Calculated properties

CoPt6Ni5 (space group P4/mmm, no. 123), Pt_Ni^{0} (site 2 of 3), 48-atom simulation cell, with respect to the elemental phases
functional: SevenNet-l3i5 (machine-learned potential)
E_f: 0.48 eV

BaCu2Sb2Se6 (space group P-1, no. 2), V_Cu^{0}, 33-atom simulation cell, with respect to the elemental phases
functional: PET-OMat-S+D3(BJ) (machine-learned potential)
E_f: -0.17 eV

BaMg4Ge2Si (space group P4/mmm, no. 123), V_Si^{0}, 32-atom simulation cell, with respect to the elemental phases
functional: r2SCAN+SOC
E_f: 2.12 eV

Ca4AuAg2 (space group R-3m, no. 166), V_Ag^{0}, 28-atom simulation cell, with respect to the elemental phases
functional: PET-OMat-S (machine-learned potential)
E_f: 0.97 eV

MgZrPd (space group P31m), neutral B interstitial, 27-atom cell, from the pure elements
functional: PET-OMAD-S (machine-learned potential)
E_f: 0.06 eV

MgPt6Bi (space group P4/mmm, no. 123), V_Bi^{0}, 32-atom simulation cell, with respect to the elemental phases
functional: r2SCAN
E_f: 1.40 eV

Al4P3As (space group Amm2), neutral P vacancy (site 3 of 4), 32-atom cell, from the pure elements
functional: r2SCAN
E_f: 4.73 eV

LaYbO3 perovskite, Li_i^{0}, 40-atom simulation cell, with respect to the elemental phases
functional: MACE-MPA-0 (machine-learned potential)
E_f: -2.95 eV

ordered PbSe0.5Te0.5 (space group C2/m, no. 12), V_Se^{0} (site 1 of 2), 36-atom simulation cell, with respect to the elemental phases
functional: PBEsol
E_f: 2.23 eV

Li2TeI6, V_Te^{0} in a sheet, 63-atom simulation cell, with respect to the elemental phases
functional: LDA
remark: doubtful: it includes the strain energy of another functional's geometry
E_f: 3.73 eV

Sc6AlSn (space group P4/mmm, no. 123), Al_Sc^{0} (next to 8 Sc and 4 Sn), 32-atom simulation cell, with respect to the elemental phases
functional: r2SCAN
E_f: -0.29 eV

BaPdSn (space group P2_13, no. 198), Sn_i^{0}, 24-atom simulation cell, with respect to the elemental phases
functional: HSE06
remark: doubtful: it includes the strain energy of another functional's geometry
E_f: 1.03 eV

BaRhBiO6 (space group P312, no. 149), Rh_i^{0}, 27-atom simulation cell, with respect to the elemental phases
functional: r2SCAN
E_f: -2.89 eV

MgAuCu2 (space group P4/mmm, no. 123), V_Au^{0}, 32-atom simulation cell, with respect to the elemental phases
functional: HSE06
remark: doubtful: it includes the strain energy of another functional's geometry
E_f: 1.35 eV

TiMoC (space group R3m, no. 160), V_Ti^{0} (site 1 of 2), 24-atom simulation cell, with respect to the elemental phases
functional: TM
remark: doubtful: it includes the strain energy of another functional's geometry
E_f: 4.43 eV

ordered Ge0.5Si0.5O2 (space group P-42_1m, no. 113), V_Si^{0}, 24-atom simulation cell, with respect to the elemental phases
functional: PBEsol
E_f: 14.34 eV